DFT results

Within r2SCAN, SiC: 4H-SiC with 3 C added, in charge state +1, structure 598f6d is found to have an energy from the start of -1.71 eV.